DFT results

compound; symmetry; case; theory; remark; result
MnAgIn2Te4 (manganese silver indium telluride); #121; -; HSE06; -; largest atomic spin magnetic moment 4.541 μ_B
FePO4; #20; point defect Co_Fe, on 1 of 4 sublattice sites; PBEsol; not the ground state; "net μ_spin per cell 19 μ_B; largest atomic spin magnetic moment 3.756 μ_B"
intermetallic Ag3Cu4; #166; -; r2SCAN; -; "cell parameter a 2.740 Å; cell length c 45.68 Å"
LiS (lithium sulfide); #69; -; vdW-DF3-opt1; -; CBM effective mass 0.56 m0
NbNi; P4/mmm; (101) surface, 13.2 Å film; HSE06; -; theoretical band gap 0.00 eV
YNp3H8; Pm-3m; -; PBEsol; doubtful: the average over energy may be far from the value at the Fermi level itself, and can even change the other way; DOS within ~0.4 eV of EF 1.131 states/eV per atom
Sc3O (scandium oxide); #182; point defect N_i^0, in the oxygen-rich limit, using a cell of 24 atoms; PBEsol; -; formation energy -3.69 eV
BaVF6 (barium vanadium fluoride); #166; (11-20) slab, thickness t = 3.7 Å; r2SCAN; -; theoretical band gap 0.84 eV
ordered Mg0.25Cd0.25Zn0.5Se; #25; point defect Se_i^0, 32-atom supercell, elemental reference states; MACE-MPA-0 (machine-learned potential); -; formation energy 1.33 eV
ordered Na0.5Li0.5CaTlSn; #115; -; r2SCAN; -; "ρ_calc 5.913 g/cc; average nearest-neighbor distance 3.224 Å; mean bond length at the Na site for 8-fold coordination 3.314 Å; mean bond length at the Li site for 8-fold coordination 3.198 Å"
TaNi2Te3 (tantalum nickel telluride); -; point defect Co_Ni (9-fold site) in a sheet, on 1 of 12 sublattice sites; WC; doubtful: it includes the strain energy of another functional's geometry; substitution energy 0.36 eV
Zr2N2Te (11-20) surface; #194; thickness t = 5.5 Å; HISS; doubtful: it includes the strain energy of another functional's geometry; surface energy γ 1.08 J m⁻²
Cs5CuAs2 (cesium copper arsenide); #166; point defect Ba_Cs (14-fold site), on 1 of 20 sublattice sites; DD-RSH-CAM; doubtful; theoretical largest Eg near the Fermi energy 0.694 eV
Y3NO3; #166; point defect P_N, on 1 of 4 sublattice sites; TASK; -; "theoretical largest Eg near the Fermi energy 2.854 eV; theoretical gap between the highest occupied and lowest unoccupied levels 2.854 eV"
intermetallic Mg4La2RhAg; #38; point defect Ag_i^0, simulation box of 32 atoms; PBEsol; doubtful: a label or description may not fit the structure that was computed; DOS within ~0.4 eV of EF 0.583 states/eV per atom
Ta4WC2N3; #156; -; BEEF-vdW; -; DOS within ~0.4 eV of EF 0.294 states/eV per atom